With PBEsol, we obtain for Sr2RuAlO6 in Fm-3m (remark: not the ground state) a DOS within ~0.2 eV of EF of 0.332 states/eV per atom, a spin polarization around the Fermi energy of 10.10 % and a largest on-site spin moment of 1.299 μ_B. With PBEsol, we obtain for BaAuZn2 in R-3m a B0 of 52 GPa. With LDA, we obtain for LaZnAuAg in R3m an average volume per atom of 20.9 Å3/atom. Calculations on MgCd2ZnSO3 in Pm with r2SCAN yield a ΔEf of -1.54 eV/atom.